Computed values

At the DFT (LDA) level, triclinic Ga3As3Te4Se2 in P-1, No. 2 shows a formation energy of -0.1 eV per atom.